First-principles data

## the reaction TaH(NH2)Cp2* → TaHCp2(NH)* + H* on N-terminated ε-TaN(10-11)
harmonic transition-state theory on RPBE//rev-vdW-DF2 results
log10 kb (s⁻¹ per site, unit coverages) at 300 °C: -0.1

## am-InGaZnO4 with a surface OH concentration of 6.9 per nm², O atom (in C5H8InO3; bonded to C and In; one of 2 alike) of the adsorbed product of the step O-In(acac)2* + H2O → O-In(OH)(acac)* + Hacac (earlier: In(acac)3 binds at O-H and loses acac as Hacac), at a coverage of 0.86/nm²
r2SCAN on r2SCAN+rVV10 geometries results
remark: one small patch, and a learned potential made the glass; the surface is metastable, as it has a lower form; the product may have lower forms
Bader electrons gained by the adsorbate upon core-hole creation (overestimates the charge transfer): 0.17

## single In atom adsorbed on clean TiN(111) with Ti as the outermost layer
RPBE results
remark: the same calculation in r2SCAN+rVV10 missed its lab check on barriers; the program warned about an electronic state; the slab's magnetism may be an artefact
minimum activation energy for surface diffusion by hopping: 0.072 eV

## the gas-phase silylation NbI5 + SiHCl3 → Nb(SiCl3)I4 + HI
ωB97M-V//ωB97X-D3(BJ) results
Eckart transmission coefficient for the highest-energy transition state at 100 °C: 1
Eckart transmission coefficient for the highest-energy transition state at 200 °C: 1
Eckart transmission coefficient for the highest-energy transition state at 300 °C: 1
Eckart transmission coefficient for the highest-energy transition state at 400 °C: 1

## Sb transport along the (11-22)/[1-100] symmetric tilt grain boundary in hexagonal close-packed Ru
RPBE results
remark: the same calculation in r2SCAN missed its lab check
segregation energy referenced to the solute's lowest-energy site in bulk Ru (negative values favor segregation): -0.50 eV

## Ti_6 on clean β-Mo2N(001), lowest-energy isomer identified, without surface reaction
r2SCAN+rVV10 results
remark: this method missed its lab check; rests on an intact structure that is metastable against reacting with the surface; the slab's magnetism may be an artefact
binding energy per atom relative to isolated adatoms (positive = bound): 0.62 eV
energy cost of splitting off one atom as an isolated adatom: 1.03 eV

## aqueous Sc-N scission with HF as the etching species (ScF2(H2O)-NHSc(OH)2(H2O) cluster for ScN), 3 additional explicit waters, etchant concentration 1 mol/L, via initial coordination of the entering group to the metal
ωB97M-V/C-PCM//B3LYP-D4 results
remark: this method missed its lab check; includes the metal's uptake of water; the metal may hold too few waters; forms with a further bridge, which can be much lower, were left out
ΔG of the reactant complex vs. separated reactants (25 °C): -118.6 kJ/mol
first transition-state free energy referenced to the reactants at infinite separation (scandium–fluorine bond formation, 25 °C): -100.3 kJ/mol
relative free energy of the pre-cleavage intermediate carrying a new non-aqua ligand on the metal (25 °C, sum of isolated reactants set to zero): -163.2 kJ/mol
relative Gibbs energy of TS2 (Sc-N cleavage and H transfer, 25 °C, separated reactants = 0): -105.4 kJ/mol
G(product complex) − G(separated reactants) at 25 °C: -218.5 kJ/mol

## non-crystalline Ga-Zn oxide of metal composition Ga:Zn = 2:1, Ga atom (with a share of the trapped electrons; neighbours O at 1.87, 1.90 and 1.91 Å; nearest metal Ga at 2.41 Å; 2.29 Å from the defect) at interstitial H (charge -1; as a hydroxyl; nearest metals Ga at 2.3 Å, Zn at 2.5 Å, Ga at 2.7 Å, Zn at 2.8 Å and Ga at 2.9 Å)
HSE06 on r2SCAN geometries results
remark: such values missed their lab check; a learned potential made the glass; metals trap two of the electrons
⁷¹Ga quadrupole coupling C_Q (eQV_zz/h): -26.5 MHz
EFG asymmetry parameter η: 0.34